PET-OMat-S (machine-learned potential) gives Sn₅Pb₃S₂Se₂Te₄ (I4mm, No. 107) (remark: doubtful: the cell and its end members may not have kept one structure) a ΔE_mix vs. P4mm Pb₄SSeTe₂ and P4mm Sn₄SSeTe₂ of -3.382 meV/atom.